First-principles data

r2SCAN predicts that an O atom (bonded to 2 Ga and 1 Zn; 2.99 Å from the defect) at an O vacancy holding two H (charge 0; as two H on metals; the missing O was bonded to 2 In and 1 Ga; nearest metals Ga at 1.8 Å, In at 2.3 Å, Zn at 2.8 Å, In at 2.9 Å and Zn at 3.5 Å) in amorphous InGaZnO4 (cooled at 270 K/ps) (remark: such values missed their lab check; a learned potential made the glass; includes a lasting rearrangement of the glass) has a C_Q (e²qQ/h) of ¹⁷O of 5.47 MHz and a quadrupolar asymmetry parameter η_Q of 0.57.
HSE06 on r2SCAN geometries predicts that an O atom (bonded to 3 In and 1 Ga; 3.30 Å from the defect) at interstitial H (charge +1; as a hydroxyl; nearest metals Ga at 2.3 Å, Ga at 2.3 Å, Ga at 2.5 Å, Ga at 2.9 Å and In at 3.2 Å) in amorphous indium-gallium oxide (1:1 In:Ga) (remark: such values missed their lab check; a learned potential made the glass) has a C_Q (e²qQ/h) of ¹⁷O of -3.80 MHz.
HSE06 on r2SCAN geometries predicts that an O atom (bonded to 1 In, 1 Ga and 1 Zn; 3.23 Å from the defect) at interstitial H (charge -1; as H on metal; nearest metals In at 1.8 Å, In at 2.3 Å, In at 2.4 Å, Zn at 2.7 Å and In at 3.4 Å) in amorphous mixed oxide of indium, gallium and zinc in the atomic proportions 5:1:3 (remark: such values missed their lab check; a learned potential made the glass; usually not the lowest form at this charge; includes a lasting rearrangement of the glass) has a C_Q (e²qQ/h) of ¹⁷O of 4.60 MHz.
HSE06 on r2SCAN geometries predicts that an O atom (bonded to 4 In; to 3 In and 1 Ga without the defect; 3.07 Å from the defect) at an O vacancy holding one H (charge -1; as H on metal; the missing O was bonded to 4 In; nearest metals Ga at 1.6 Å, In at 2.2 Å, In at 2.3 Å, In at 2.6 Å and In at 3.7 Å) in amorphous In-Ga oxide (In:Ga = 3:1) (remark: such values missed their lab check; a learned potential made the glass; it may ionize in a larger cell; metals trap two of the electrons, and in HSE06 such forms are almost never as stable as charge +1; the sign means little, as η is near 1) has a C_Q (e²qQ/h) of ¹⁷O of -3.11 MHz.
r2SCAN with semicore states predicts that an O atom (bonded to 2 In and 1 Ga at 1.83 to 2.19 Å) in amorphous In-Ga-Zn oxide (In:Ga:Zn = 3:2:1) (defect-free, quenched sample 1) (remark: such values missed their lab check; a learned potential made the glass) has a C_Q (e²qQ/h) of ¹⁷O of 3.49 MHz.
HSE06 on r2SCAN geometries predicts that an O atom (bonded to 2 In and 1 Ga; 2.62 Å from the defect) at interstitial H (charge -1; as H on metal; nearest metals In at 1.8 Å, In at 2.0 Å, In at 2.4 Å, In at 3.2 Å and In at 3.6 Å) in amorphous mixed oxide of indium, gallium and zinc in the atomic proportions 4:1:1 (remark: such values missed their lab check; a learned potential made the glass; the structure isn't a minimum in HSE06; usually not the lowest form at this charge; includes a lasting rearrangement of the glass) has a C_Q (e²qQ/h) of ¹⁷O of 5.24 MHz.
LAK on r2SCAN geometries predicts that an O atom (neighbours Zn at 1.97 Å (which has 4 O), Zn at 2.00 Å (4 O), Zn at 2.05 Å (4 O), Zn at 2.16 Å (4 O); 1.97 Å from the defect) at an O vacancy (charge +2; the missing O was bonded to 2 In and 2 Zn; nearest metals Zn at 1.8 Å, Zn at 2.4 Å, In at 2.6 Å, Zn at 2.6 Å and In at 2.7 Å) in amorphous In-Zn oxide (In:Zn = 1:3) (remark: such values missed their lab check; a learned potential made the glass) has a C_Q (e²qQ/h) of ¹⁷O of -3.76 MHz and a quadrupolar asymmetry parameter η_Q of 0.45.
LAK on r2SCAN geometries gives an O atom (bonded to 2 In and 2 Ga; 2.88 Å from the defect) at an O vacancy holding one H (charge -1; as H on metal; the missing O was bonded to 1 In and 2 Ga; nearest metals Ga at 1.9 Å, In at 2.0 Å, Ga at 2.4 Å, Ga at 3.4 Å and Ga at 3.6 Å) in amorphous indium-gallium oxide (1:5 In:Ga) (remark: such values missed their lab check; a learned potential made the glass; metals trap two of the electrons, and in HSE06 such forms are almost never as stable as charge +1) a C_Q (e²qQ/h) of ¹⁷O of -2.43 MHz.
LAK on r2SCAN geometries gives an O atom (bonded to 3 In and 1 Zn; 3.50 Å from the defect) at an O vacancy (charge 0; the missing O was bonded to 3 In; nearest metals In at 1.7 Å, In at 1.8 Å, In at 2.2 Å, In at 3.2 Å and Ga at 3.6 Å) in amorphous mixed oxide of indium, gallium and zinc in the atomic proportions 3:1:1 (remark: such values missed their lab check; a learned potential made the glass) a C_Q (e²qQ/h) of ¹⁷O of 3.08 MHz.
LAK on r2SCAN geometries predicts that an O atom (bonded to 1 Ga and 3 Zn; 3.97 Å from the defect) at an O vacancy (charge 0; the missing O was bonded to 2 Ga and 1 Zn; nearest metals Ga at 1.5 Å, Ga at 1.8 Å, Zn at 2.7 Å, Ga at 3.4 Å and Zn at 3.5 Å) in amorphous mixed oxide of indium, gallium and zinc in the atomic proportions 1:3:2 (remark: such values missed their lab check; a learned potential made the glass; the sign means little, as η is near 1) has a C_Q (e²qQ/h) of ¹⁷O of -2.33 MHz.
r2SCAN predicts that an O atom (bonded to 4 Ga; 3.46 Å from the defect) at an O vacancy holding one H (charge -1; as H on metal; the missing O was bonded to 3 Ga; nearest metals Ga at 1.9 Å, Ga at 1.9 Å, Ga at 2.3 Å, Zn at 3.2 Å and Ga at 3.3 Å) in amorphous gallium-zinc oxide (2:1 Ga:Zn) (remark: such values missed their lab check; a learned potential made the glass; metals trap two of the electrons, and in HSE06 such forms are almost never as stable as charge +1) has a C_Q (e²qQ/h) of ¹⁷O of 2.87 MHz and a quadrupolar asymmetry parameter η_Q of 0.42.
HSE06 on r2SCAN geometries gives an O atom (bonded to 1 In, 1 Ga and 2 Zn; 2.62 Å from the defect) at interstitial H (charge -1; as H on metal; nearest metals Zn at 1.7 Å, Ga at 1.8 Å, In at 2.6 Å, Ga at 3.2 Å and Zn at 3.2 Å) in amorphous In-Ga-Zn oxide (In:Ga:Zn = 3:1:2) (remark: such values missed their lab check; a learned potential made the glass; usually not the lowest form at this charge) a C_Q (e²qQ/h) of ¹⁷O of 2.89 MHz.
HSE06 on r2SCAN geometries predicts that an O atom (bonded to 1 In, 1 Ga and 2 Zn; 3.79 Å from the defect) at an O vacancy (charge +2; the missing O was bonded to 2 In and 2 Zn; nearest metals Zn at 2.0 Å, In at 2.4 Å, In at 2.4 Å, Zn at 3.0 Å and Ga at 3.4 Å) in amorphous mixed oxide of indium, gallium and zinc in the atomic proportions 1:1:2 (remark: such values missed their lab check; a learned potential made the glass; includes a lasting rearrangement of the glass; the sign means little, as η is near 1) has a C_Q (e²qQ/h) of ¹⁷O of 3.79 MHz.
r2SCAN gives an O atom (bonded to 1 In, 1 Ga and 1 Zn at 1.81 to 2.09 Å) in amorphous In-Ga-Zn oxide (In:Ga:Zn = 2:1:1) (defect-free, quenched sample 2) (remark: such values missed their lab check; a learned potential made the glass) a C_Q (e²qQ/h) of ¹⁷O of 5.86 MHz and a quadrupolar asymmetry parameter η_Q of 0.49.
LAK on r2SCAN geometries predicts that an O atom (bonded to 2 Ga and 1 Zn; 2.84 Å from the defect) at an O vacancy (charge 0; the missing O was bonded to 3 Ga; nearest metals Ga at 1.6 Å, Ga at 1.6 Å, Ga at 2.3 Å, Ga at 3.3 Å and Ga at 3.7 Å) in amorphous Ga-Zn oxide (Ga:Zn = 5:1) (remark: such values missed their lab check; a learned potential made the glass) has a C_Q (e²qQ/h) of ¹⁷O of 5.33 MHz.
r2SCAN predicts that an O atom (bonded to 3 In; to 4 In without the defect; 3.20 Å from the defect) at interstitial H (charge -1; as H on metal; nearest metals In at 1.9 Å, In at 2.0 Å, In at 2.7 Å, In at 2.9 Å and In at 3.4 Å) in amorphous indium-zinc oxide (5:1 In:Zn) (remark: such values missed their lab check; a learned potential made the glass; usually not the lowest form at this charge; includes a lasting rearrangement of the glass) has a C_Q (e²qQ/h) of ¹⁷O of 3.79 MHz and a quadrupolar asymmetry parameter η_Q of 0.42.
r2SCAN gives an O atom (bonded to 3 Ga; 2.32 Å from the defect) at interstitial H (charge +1; as a hydroxyl; nearest metals Ga at 2.4 Å, Ga at 2.6 Å, Ga at 2.6 Å, Ga at 3.1 Å and Ga at 3.4 Å) in Ga2O3 with an amorphous structure (remark: such values missed their lab check; a learned potential made the glass; includes a lasting rearrangement of the glass) a C_Q (e²qQ/h) of ¹⁷O of 5.73 MHz and a quadrupolar asymmetry parameter η_Q of 0.12.
r2SCAN predicts that an O atom (bonded to 2 In and 2 Zn; 2.89 Å from the defect) at interstitial H (charge +1; as a hydroxyl; nearest metals Zn at 2.7 Å, In at 2.7 Å, In at 2.9 Å, Zn at 3.0 Å and In at 3.2 Å) in amorphous In-Zn oxide (In:Zn = 2:1) (remark: such values missed their lab check; a learned potential made the glass) has a C_Q (e²qQ/h) of ¹⁷O of -1.19 MHz and a quadrupolar asymmetry parameter η_Q of 0.66.
LAK on r2SCAN geometries gives an O atom (bonded to 1 Ga and 3 Zn; 3.05 Å from the defect) at interstitial H (charge -1; as H on metal; nearest metals Ga at 1.6 Å, Zn at 2.0 Å, Zn at 2.1 Å, Zn at 3.2 Å and Zn at 3.3 Å) in amorphous mixed oxide of indium, gallium and zinc in the atomic proportions 1:3:6 (remark: such values missed their lab check; a learned potential made the glass; usually not the lowest form at this charge) a C_Q (e²qQ/h) of ¹⁷O of 2.44 MHz.
r2SCAN predicts that an O atom (bonded to 3 In at 2.06 to 2.12 Å) in amorphous mixed oxide of indium, gallium and zinc in the atomic proportions 4:2:3 (undefected host, quenched structure no. 4) (remark: such values missed their lab check; a learned potential made the glass) has a C_Q (e²qQ/h) of ¹⁷O of 5.24 MHz and a quadrupolar asymmetry parameter η_Q of 0.28.
LAK on r2SCAN geometries predicts that an O atom (bonded to 1 In and 2 Ga at 1.83 to 2.12 Å) in amorphous indium-gallium oxide (1:2 In:Ga) (undefected host, quenched structure no. 1) (remark: such values missed their lab check; a learned potential made the glass) has a C_Q (e²qQ/h) of ¹⁷O of 5.62 MHz.
HSE06 on r2SCAN geometries gives an O atom (bonded to 4 Zn at 1.90 to 2.10 Å) in amorphous indium-zinc oxide (1:1 In:Zn) (undefected host, quenched structure no. 1) (remark: such values missed their lab check; a learned potential made the glass) a C_Q (e²qQ/h) of ¹⁷O of -2.01 MHz.
r2SCAN predicts that an O atom (bonded to 1 In and 2 Ga; 3.79 Å from the defect) at interstitial H (charge +1; as a hydroxyl; nearest metals Ga at 2.4 Å, In at 2.5 Å, Ga at 2.7 Å, Ga at 2.8 Å and In at 3.2 Å) in amorphous mixed oxide of indium, gallium and zinc in the atomic proportions 2:2:1 (remark: such values missed their lab check; a learned potential made the glass) has a C_Q (e²qQ/h) of ¹⁷O of 5.33 MHz and a quadrupolar asymmetry parameter η_Q of 0.31.
LAK on r2SCAN geometries predicts that an O atom (bonded to 1 In and 3 Zn at 1.95 to 2.12 Å) in amorphous mixed oxide of indium, gallium and zinc in the atomic proportions 1:1:4 (undefected host, quenched structure no. 4) (remark: such values missed their lab check; a learned potential made the glass) has a C_Q (e²qQ/h) of ¹⁷O of 1.20 MHz.